First-principles data

Task: estimate the r²SCAN+rVV10 result for K1 Li1 Te3 Th1 in No. 63.
Answer: volume 34.0 Å³/atom

Task: estimate the r²SCAN+rVV10 result for C14H20N2S2 in No. 2.
Answer: volume 8.9 Å³/atom

Q: What does r²SCAN+U give for Zn2Ni3O8 in P63mc?
A: The volume is 9.7 Å³/atom.

Q: What does r²SCAN+rVV10 give for Sb3 Se2 Te2 in No. 12?
A: The volume is 30.5 Å³/atom.

Task: estimate the DFT (r2SCAN) result for Fe1 Ga1 Rh1 V1 in No. 216.
Answer: volume 13.0 Å³/atom

Q: What does DFT (r2SCAN) give for Al11 Ti5 in No. 99?
A: The volume is 15.7 Å³/atom.

Task: estimate the r²SCAN+U result for Al1 Ca2 Mo1 O5 in No. 9.
Answer: volume 12.9 Å³/atom

Task: estimate the DFT (r2SCAN) result for Sr2InIrO6 in Fm-3m.
Answer: volume 13.2 Å³/atom

Task: estimate the r²SCAN+U result for Ca1 Ni1 O3 in No. 167.
Answer: volume 10.3 Å³/atom

Task: estimate the DFT (r2SCAN) result for EuSbO4 in P21/c.
Answer: volume 12.9 Å³/atom

Q: What does DFT (r2SCAN) give for ScIr2Ga in P4/mmm?
A: The volume is 15.1 Å³/atom.

Q: What does DFT (r2SCAN) give for Ir1 Mn4 Ti5 in No. 123?
A: The volume is 13.8 Å³/atom.